Computed values

ωB97M-V/SMD//B3LYP-D4 gives the intermediate in the aqueous cleavage of the Si-Si bond of Si(SiH3)2F-SiH3 (a cluster model of silicon) by HF (3 further explicit waters, etchant at 1 mol/L, associative path; at this point: adduct) a Si-Si Wiberg bond order (bond to the leaving group) of 0.97, an intrinsic atomic orbital charge on the central Si of 0.57 e and an intrinsic atomic orbital charge on the leaving Si of 0.39 e.